DFT results

| compound | case | theory | remark | result |
|---|---|---|---|---|
| amorphous In-Ga-Zn oxide (In:Ga:Zn = 1:2:1) | O atom (bonded to 1 In, 1 Ga and 1 Zn; 3.75 Å from the defect) at interstitial H (charge +1; as a hydroxyl; nearest metals Zn at 2.3 Å, In at 2.4 Å, Ga at 2.6 Å, In at 2.6 Å and Ga at 2.8 Å) | HSE06 on r2SCAN geometries | such values missed their lab check; a learned potential made the glass | ¹⁷O quadrupolar coupling constant C_Q 5.66 MHz |
| a-InGaO (In:Ga = 1:5) | O atom (bonded to 2 In and 2 Ga at 1.93 to 2.40 Å), no defects, quench #7 | HSE06 on r2SCAN geometries | such values missed their lab check; a learned potential made the glass; the sign means little, as η is near 1 | ¹⁷O quadrupolar coupling constant C_Q 2.69 MHz |
| amorphous phase of In-Ga-Zn-O with 10:1:1 cation stoichiometry | O atom (bonded to 3 In; 2.77 Å from the defect) at two interstitial H from a split H2 (charge 0; as one H on metal and a hydroxyl; the metals nearest to either H are In at 1.9 Å, In at 2.0 Å, In at 2.5 Å, In at 2.6 Å and In at 2.7 Å) | r2SCAN meta-GGA | such values missed their lab check; a learned potential made the glass | ¹⁷O quadrupolar coupling constant C_Q 4.95 MHz; quadrupole asymmetry parameter η 0.06 |
| amorphous Ga-Zn oxide (Ga:Zn = 1:5) | O atom (bonded to 4 Zn; 2.89 Å from the defect) at an O vacancy holding one H (charge -1; as H on metal; the missing O was bonded to 4 Zn; nearest metals Zn at 1.9 Å, Zn at 2.0 Å, Zn at 2.1 Å, Zn at 2.2 Å and Zn at 3.4 Å) | HSE06 on r2SCAN geometries | such values missed their lab check; a learned potential made the glass; it may ionize in a larger cell; metals trap two of the electrons, and in HSE06 such forms are almost never as stable as charge +1 | ¹⁷O quadrupolar coupling constant C_Q 0.66 MHz |
| a-InZnO (In:Zn = 5:1) | O atom (bonded to 3 In; 2.82 Å from the defect) at an O vacancy (charge +2; the missing O was bonded to 4 In; nearest metals In at 2.4 Å, In at 2.4 Å, In at 2.5 Å, In at 2.6 Å and Zn at 3.7 Å) | r2SCAN meta-GGA | such values missed their lab check; a learned potential made the glass | ¹⁷O quadrupolar coupling constant C_Q 4.26 MHz; quadrupole asymmetry parameter η 0.73 |
| amorphous In-Ga-Zn oxide (In:Ga:Zn = 1:4:1) | O atom (bonded to 1 In and 2 Ga; 3.28 Å from the defect) at an O vacancy holding one H (charge -1; as H on metal; the missing O was bonded to 2 Ga and 1 Zn; nearest metals Zn at 1.6 Å, Ga at 1.7 Å, Ga at 1.9 Å, Ga at 3.2 Å and Ga at 3.2 Å) | r2SCAN meta-GGA | such values missed their lab check; a learned potential made the glass; metals trap two of the electrons, and in HSE06 such forms are almost never as stable as charge +1 | ¹⁷O quadrupolar coupling constant C_Q 5.24 MHz; quadrupole asymmetry parameter η 0.64 |
| amorphous phase of In-Ga-Zn-O with 1:3:6 cation stoichiometry | O atom (bonded to 1 In, 2 Ga and 1 Zn; 3.32 Å from the defect) at an O vacancy (charge 0; the missing O was bonded to 2 Ga and 2 Zn; nearest metals Ga at 1.5 Å, Zn at 1.6 Å, Zn at 2.3 Å, Ga at 2.7 Å and Ga at 3.5 Å) | HSE06 on r2SCAN geometries | such values missed their lab check; a learned potential made the glass | ¹⁷O quadrupolar coupling constant C_Q -1.41 MHz |
| a-GaZnO (Ga:Zn = 2:1) | O atom (bonded to 2 Ga and 1 Zn; 3.26 Å from the defect) at interstitial H (charge -1; as H on metal; nearest metals Ga at 1.7 Å, Ga at 1.8 Å, Zn at 2.7 Å, Zn at 3.0 Å and Ga at 3.1 Å) | r2SCAN meta-GGA | such values missed their lab check; a learned potential made the glass; usually not the lowest form at this charge | ¹⁷O quadrupolar coupling constant C_Q 5.98 MHz; quadrupole asymmetry parameter η 0.40 |
| amorphous In-Ga-Zn oxide (In:Ga:Zn = 2:1:3) | O atom (bonded to 1 In and 3 Zn; to 1 In, 1 Ga and 2 Zn without the defect; 1.92 Å from the defect) at an O vacancy with two H 3.6 and 3.9 Å away (charge +2; as one H on metal and a hydroxyl; the missing O was bonded to 1 In and 3 Zn; the metals nearest to the vacant site are Zn at 1.7 Å, Zn at 2.2 Å, Zn at 2.2 Å, In at 2.5 Å and Zn at 3.0 Å) | r2SCAN meta-GGA | such values missed their lab check; a learned potential made the glass | ¹⁷O quadrupolar coupling constant C_Q 1.65 MHz; quadrupole asymmetry parameter η 0.30 |
| a-GaZnO (Ga:Zn = 1:1) | O atom (bonded to 1 Ga and 2 Zn; 2.43 Å from the defect) at interstitial H (charge -1; as H on metal; nearest metals Zn at 1.6 Å, Zn at 1.8 Å, Ga at 2.9 Å, Zn at 3.2 Å and Zn at 3.3 Å) | HSE06 on r2SCAN geometries | such values missed their lab check; a learned potential made the glass; usually not the lowest form at this charge | ¹⁷O quadrupolar coupling constant C_Q 4.56 MHz |
| a-GaZnO (Ga:Zn = 1:2) | O atom (bonded to 1 Ga and 2 Zn; to 1 Ga and 3 Zn without the defect; 3.93 Å from the defect) at interstitial H (charge -1; as a hydroxyl; nearest metals Ga at 2.4 Å, Ga at 2.5 Å, Zn at 2.8 Å, Ga at 2.8 Å and Zn at 3.3 Å) | LAK on r2SCAN geometries | such values missed their lab check; a learned potential made the glass; it may ionize in a larger cell; metals trap two of the electrons, and in HSE06 such forms are almost never as stable as charge +1; includes a lasting rearrangement of the glass | ¹⁷O quadrupolar coupling constant C_Q 4.17 MHz |
| amorphous phase of In-Ga-Zn-O with 3:1:1 cation stoichiometry | O atom (bonded to 1 In, 1 Ga and 1 Zn at 1.86 to 2.19 Å), no defects, quench #8 | r2SCAN meta-GGA | such values missed their lab check; a learned potential made the glass | ¹⁷O quadrupolar coupling constant C_Q 4.98 MHz; quadrupole asymmetry parameter η 0.41 |
| a-InGaO (In:Ga = 1:2) | O atom (bonded to 2 In and 1 Ga at 1.81 to 2.20 Å), no defects, quench #6 | r2SCAN meta-GGA | such values missed their lab check; a learned potential made the glass | ¹⁷O quadrupolar coupling constant C_Q 5.55 MHz; quadrupole asymmetry parameter η 0.13 |
| amorphous phase of In-Ga-Zn-O with 3:1:2 cation stoichiometry | O atom (bonded to 1 In, 1 Ga and 1 Zn; 3.28 Å from the defect) at interstitial H (charge -1; as H on metal; nearest metals Zn at 1.6 Å, Zn at 1.8 Å, Zn at 3.0 Å, Zn at 3.6 Å and Ga at 3.7 Å) | HSE06 on r2SCAN geometries | such values missed their lab check; a learned potential made the glass; usually not the lowest form at this charge; includes a lasting rearrangement of the glass | ¹⁷O quadrupolar coupling constant C_Q 5.34 MHz |
| a-InZnO (In:Zn = 1:5) | O atom (bonded to 4 Zn; 2.01 Å from the defect) at interstitial H (charge +1; as a hydroxyl; nearest metals In at 2.5 Å, Zn at 2.5 Å, Zn at 2.6 Å, Zn at 2.8 Å and Zn at 2.8 Å) | LAK on r2SCAN geometries | such values missed their lab check; a learned potential made the glass; includes a lasting rearrangement of the glass | ¹⁷O quadrupolar coupling constant C_Q -2.10 MHz |
| a-GaZnO (Ga:Zn = 5:1) | O atom (bonded to 2 Ga and 1 Zn; 3.55 Å from the defect) at an O vacancy holding two H (charge +2; as one H on metal and a hydroxyl; the missing O was bonded to 3 Ga; nearest metals Ga at 1.9 Å, Ga at 2.0 Å, Ga at 2.1 Å, Zn at 3.0 Å and Ga at 3.1 Å) | HSE06 on r2SCAN geometries | such values missed their lab check; a learned potential made the glass; the sign means little, as η is near 1 | ¹⁷O quadrupolar coupling constant C_Q 4.71 MHz |
| a-InZnO (In:Zn = 1:1) | O atom (bonded to 2 In and 1 Zn; 3.59 Å from the defect) at an O vacancy holding one H (charge +1; as H on metal; the missing O was bonded to 1 In and 2 Zn; nearest metals Zn at 1.8 Å, In at 2.1 Å, Zn at 2.4 Å, Zn at 3.4 Å and Zn at 3.5 Å) | r2SCAN meta-GGA | such values missed their lab check; a learned potential made the glass; the structure isn't a minimum in HSE06 | ¹⁷O quadrupolar coupling constant C_Q 3.74 MHz; quadrupole asymmetry parameter η 0.68 |
| a-InZnO (In:Zn = 2:1) | O atom (bonded to 3 In and 1 Zn; to 4 In and 1 Zn without the defect; 4.00 Å from the defect) at an O vacancy holding two H (charge +2; as one H on metal and a hydroxyl; the missing O was bonded to 2 In and 2 Zn; nearest metals Zn at 2.2 Å, In at 2.2 Å, Zn at 2.3 Å, In at 2.6 Å and In at 2.9 Å) | r2SCAN meta-GGA | such values missed their lab check; a learned potential made the glass; includes a lasting rearrangement of the glass | ¹⁷O quadrupolar coupling constant C_Q -1.56 MHz; quadrupole asymmetry parameter η 0.77 |
| amorphous phase of In-Ga-Zn-O with 2:1:2 cation stoichiometry | O atom (bonded to 2 In and 1 Zn at 1.93 to 2.19 Å), no defects, quench #5 | HSE06 on r2SCAN geometries | such values missed their lab check; a learned potential made the glass | ¹⁷O quadrupolar coupling constant C_Q 5.74 MHz |
| a-InGaO (In:Ga = 2:1) | O atom (bonded to 2 In and 2 Ga; 2.60 Å from the defect) at an O vacancy holding one H (charge -1; as H on metal; the missing O was bonded to 3 In and 1 Ga; nearest metals In at 1.9 Å, Ga at 2.1 Å, In at 2.1 Å, In at 2.6 Å and In at 3.3 Å) | r2SCAN meta-GGA | such values missed their lab check; a learned potential made the glass; the structure isn't a minimum in HSE06; it may ionize in a larger cell; metals trap two of the electrons, and in HSE06 such forms are almost never as stable as charge +1 | ¹⁷O quadrupolar coupling constant C_Q -3.49 MHz; quadrupole asymmetry parameter η 0.25 |
| amorphous phase of In-Ga-Zn-O with 3:2:1 cation stoichiometry | O atom (bonded to 2 In and 2 Ga; 2.62 Å from the defect) at an O vacancy holding one H (charge -1; as H on metal; the missing O was bonded to 2 In, 1 Ga and 1 Zn; nearest metals Ga at 1.9 Å, Zn at 2.1 Å, In at 2.2 Å, In at 2.4 Å and In at 3.6 Å) | LAK on r2SCAN geometries | such values missed their lab check; a learned potential made the glass; it may ionize in a larger cell; metals trap two of the electrons, and in HSE06 such forms are almost never as stable as charge +1 | ¹⁷O quadrupolar coupling constant C_Q -1.92 MHz |
| amorphous phase of In-Ga-Zn-O with 1:1:4 cation stoichiometry | O atom (bonded to 1 In, 1 Ga and 1 Zn at 1.83 to 2.09 Å), no defects, quench #6 | HSE06 on r2SCAN geometries | such values missed their lab check; a learned potential made the glass | ¹⁷O quadrupolar coupling constant C_Q 5.68 MHz |
| amorphous In-Zn oxide (In:Zn = 1:3) | O atom (bonded to 4 Zn; 3.00 Å from the defect) at interstitial H (charge -1; as H on metal; nearest metals Zn at 1.6 Å, Zn at 2.4 Å, Zn at 2.4 Å, Zn at 2.7 Å and Zn at 3.2 Å) | r2SCAN meta-GGA | such values missed their lab check; a learned potential made the glass; usually not the lowest form at this charge; includes a lasting rearrangement of the glass | ¹⁷O quadrupolar coupling constant C_Q -1.24 MHz; quadrupole asymmetry parameter η 0.85 |
| amorphous InGaZnO4 | O atom (bonded to 2 In and 1 Zn; 3.34 Å from the defect) at an O vacancy holding two H (charge 0; as one H on metal and a hydroxyl; the missing O was bonded to 3 In; nearest metals In at 2.0 Å, In at 2.2 Å, In at 2.3 Å, Zn at 3.0 Å and In at 3.2 Å) | r2SCAN meta-GGA | such values missed their lab check; a learned potential made the glass; includes a lasting rearrangement of the glass | ¹⁷O quadrupolar coupling constant C_Q 3.00 MHz; quadrupole asymmetry parameter η 0.67 |